First-principles data

* GaB4P5 (R3m), neutral Li interstitial, 30-atom cell, from the pure elements: r2SCAN+D3(BJ) formation energy E_f 1.07 eV
* ordered ZnS0.125Se0.875 (R3m, no. 160), neutral Zn vacancy (V_Zn) (site 8 of 8), supercell size: 48 atoms, reference: pure elements: PBEsol formation energy E_f 3.37 eV
* AgAu6V (P4/mmm, no. 123), neutral Au antisite on the vanadium site (Au_V), supercell size: 32 atoms, reference: pure elements: HSE06 (remark: doubtful: it includes the strain energy of another functional's geometry) formation energy E_f 0.00 eV
* In6ZnBa (P4/mmm, no. 123), neutral Ba vacancy (V_Ba), supercell size: 32 atoms, reference: pure elements: LDA (remark: doubtful: it includes the strain energy of another functional's geometry) formation energy E_f 3.17 eV
* Cd5PbS3Se3 (Cm, no. 8), neutral native Se interstitial (Se_i), supercell size: 36 atoms, reference: pure elements: r2SCAN formation energy E_f 0.96 eV
* Ta4AlS8 (I-4m2), neutral N interstitial, 26-atom cell, from the pure elements: r2SCAN formation energy E_f 1.84 eV
* GaAl2BAs4 (R3m), neutral Al vacancy (site 1 of 2), 32-atom cell, from the pure elements: PBEsol+D3 (remark: doubtful: it includes the strain energy of another functional's geometry) formation energy E_f 3.27 eV
* YLa2O3 (P-3m1, no. 164), neutral Y antisite on the La site (Y_La), supercell size: 24 atoms, reference: pure elements: vdW-DF-cx (remark: doubtful: it includes the strain energy of another functional's geometry) formation energy E_f 0.32 eV
* Pt9NbZr2 (P4/mmm, no. 123), neutral Nb antisite on the Pt site (Nb_Pt) (site 4 of 4), supercell size: 24 atoms, reference: pure elements: r2SCAN formation energy E_f 0.24 eV
* B3N2As (P3m1, no. 156), neutral B antisite on the As site (B_As) (site 2 of 2), supercell size: 48 atoms, reference: pure elements: PBEsol (remark: doubtful) formation energy E_f -3.37 eV
* InBiSb2Te6 (P1, no. 1), neutral Te vacancy (V_Te) (site 6 of 6), supercell size: 30 atoms, reference: pure elements: PET-OMat-S+D3(BJ) (machine-learned potential) formation energy E_f 1.65 eV
* Ag3CuI4 (I-42m), neutral Cu vacancy, 32-atom cell, from the pure elements: vdW-DF2 formation energy E_f 0.30 eV
* ordered MoSi0.5Ge1.5 (Cm, no. 8), neutral Mo vacancy (V_Mo) (next to 8 Ge and 2 Si), supercell size: 36 atoms, reference: pure elements: LDA (remark: doubtful: it includes the strain energy of another functional's geometry) formation energy E_f 2.65 eV
* Sn4Ni3 (R-3m, no. 166), neutral Ni vacancy (V_Ni) (next to 2 Ni and 6 Sn), 28-atom supercell, Sn-rich conditions: r2SCAN+SOC (remark: doubtful: it includes the strain energy of another functional's geometry) formation energy E_f 0.66 eV
* Ag5Pd2 (P-1, no. 2), neutral Ag vacancy (V_Ag) (next to 8 Ag and 4 Pd), 28-atom supercell, Ag-rich conditions: PET-MAD-S 1.6 (machine-learned potential) formation energy E_f 1.15 eV
* Ti2Hf3C2N3 (Imm2, no. 44), neutral C vacancy (V_C) (next to 2 Hf and 4 Ti), supercell size: 50 atoms, reference: pure elements: optB88-vdW (remark: doubtful: it includes the strain energy of another functional's geometry) formation energy E_f 1.39 eV
* Zr6NO (P-31c, no. 163), neutral N vacancy (V_N), supercell size: 32 atoms, reference: pure elements: PBEsol formation energy E_f 4.08 eV
* ordered LiMg0.5Zn0.5N (R3m, no. 160), neutral Mg vacancy (V_Mg), supercell size: 24 atoms, reference: pure elements: r2SCAN formation energy E_f 4.45 eV
* Al4NiPtIr2 (P4mm, no. 99), neutral Ni antisite on the Ir site (Ni_Ir) (8-fold site), supercell size: 32 atoms, reference: pure elements: LDA (remark: doubtful: it includes the strain energy of another functional's geometry) formation energy E_f 0.73 eV
* WNb3O6 (P1, no. 1), neutral O vacancy (V_O) (site 1 of 2), supercell size: 30 atoms, reference: pure elements: r2SCAN (remark: doubtful: the cells may differ in a second way, such as a distortion that only some of them made, so their differences needn't come from the stated change) formation energy E_f 4.78 eV
* ordered Ge0.6Si0.4 (I41/amd, no. 141), neutral Si antisite on the Ge site (Si_Ge) (next to 4 Ge), 30-atom supercell, Ge-rich conditions: r2SCAN formation energy E_f -0.01 eV
* Zr5Ru6Al (Immm), neutral Zr vacancy (site 1 of 3), 24-atom cell, from the pure elements: HSE06 (remark: doubtful: it includes the strain energy of another functional's geometry) formation energy E_f 5.87 eV
* K3In2Br5 (I4/mmm), neutral K vacancy (site 2 of 2), 30-atom cell, from the pure elements: HSE06 (remark: doubtful: it includes the strain energy of another functional's geometry) formation energy E_f 3.42 eV
* ZnPd4YMg2 (R-3m, no. 166), neutral Zn vacancy (V_Zn), supercell size: 32 atoms, reference: pure elements: MACE-MPA-0 (machine-learned potential) formation energy E_f 1.69 eV